Computed values

4H-carborundum, vacancy–oxygen complex (V_Si–O_i), 4H polytype, charge -1, spin 1/2, on the hexagonal site of Si, about Cs symmetry, nucleus: O with 2 C at 1.51 Å, part of the defect, 2.38 Å from the atom with the most spin by r²SCAN on HSE06 geometries → nuclear quadrupole coupling constant of ¹⁷O -12.8 MHz, net unpaired spin inside the atomic Voronoi polyhedron 0.047 electrons
HfF4(100), reaction HfCl* + F* + HCl(g) → HfCl2* + HF(g) at a top Hf atom (originally bonded to 6 F), 1.52 nm² cell by r²SCAN+rVV10 (remark: not checked against measurements; a state may be metastable) → ΔE_rxn for the ligand-uptake step 0.36 eV